Computed values

| Formula | Symmetry | Case | Method | Remark | Result | experimental value |
|---|---|---|---|---|---|---|
| Zr3TiSe8 | P-43m | - | HSE06 hybrid DFT | - | ΔHf -1.19 eV atom⁻¹ | - |
| SbS | P6_3/mmc | - | DFT (PBEsol) | - | computed band gap 0.00 eV | - |
| CuAu-type copper indium sulfide | - | (001) in-plane biaxial strain of -0.8% | GW (G₀W₀@HSE06) | - | absorption edge at α = 10 μm⁻¹ 2.434 eV; reflectivity R(λ = 589 nm) 23.26 %; optical constant n at 589 nm 2.815; extinction coefficient at 589 nm 0.344; optical constant n at 193 nm 2.518; extinction coefficient at 193 nm 1.434 | unstrained CuInS2 (chalcopyrite, I-42d): refractive index = 2.6 |
| Fe2Ru9Ag | P4/mmm | - | r2SCAN meta-GGA | doubtful | calculated density 11.42 g/cm3; average nearest-neighbour interatomic distance 2.639 Å; a 3.801 Å; c-axis length 11.37 Å; average Ag-site bond length (12 nearest neighbors) 2.738 Å | - |
| Mg4MnCd3S4Te4 | Cm | ε_[010] = +4.5%, uniaxial | HSE06 hybrid DFT | - | magnetization M 0.31 Bohr magnetons per atom | - |
| Y2ScZn6Al6 | Fmmm | ε_[001] = +2.4%, uniaxial | r2SCAN meta-GGA | - | density of electronic states g(E) within roughly 0.4 eV on either side of the Fermi level 0.275 states/eV per atom; strain energy per atom 4.070 meV atom⁻¹; σ (uniaxial, tension positive) 2.591 GPa | - |
| Ge4Sb2Se7 | R-3m | - | r2SCAN+rVV10 | - | CBM effective mass 0.17 m0 | - |
| Hf2C | P-3m1 | - | DFT (PBEsol) | - | density of electronic states g(E) within roughly 0.2 eV on either side of the Fermi level 0.650 states/eV per atom; ⟨vF⟩ 3.351 10⁵ m/s | - |
| Ru7Al3 | C2/m | at 2 GPa | r2SCAN meta-GGA | - | a 12.50 Å; b-axis lattice constant 4.307 Å; c-axis length 5.183 Å; calculated density 9.688 g/cm3; average nearest-neighbour interatomic distance 2.546 Å; shortest Ru–neighbor distance in the first coordination shell 2.523 Å | - |
| TiSiC2 | P6_3mc | +1.5% [11-20] uniaxial strain, lateral dimensions fixed | MACE-MPA-0 (machine-learned potential) | - | strain energy per atom 2.237 meV atom⁻¹; σ (uniaxial, tension positive) 4.001 GPa | - |
| V2Ga | Cmcm | - | HSE06 hybrid DFT | doubtful: it includes the strain energy of another functional's geometry | ΔHf -0.29 eV atom⁻¹ | - |
| beta-vanadium(V) oxide | - | ε_[010] = +1%, uniaxial | MACE-MPA-0+D3(BJ) (machine-learned potential) | - | strain energy per atom 0.638 meV atom⁻¹; σ (uniaxial, tension positive) 1.745 GPa | - |